α-cristobalite SiO2 (101) with silanol number αOH = 4.9 nm⁻² (single silanols), C atom (in C3H10N, which has no bond to the surface; bonded to 2 H, N and C) of reacted HNEtMe (turned into C3H10N (with H from the slab, with no bond to the surface)), coverage 0.61 per nm²
functional: r²SCAN ΔSCF on r²SCAN+rVV10 geometries
remark: not checked against measurements; other products may be lower
core-level C 1s binding-energy shift (relative to C bonded to 2 H, N and C in gaseous HNEtMe): 0.79 eV
initial-state part of the C 1s shift (relative to C bonded to 2 H, N and C in gaseous HNEtMe): 1.55 eV
final-state (screening) part of the C 1s shift (relative to C bonded to 2 H, N and C in gaseous HNEtMe): -0.76 eV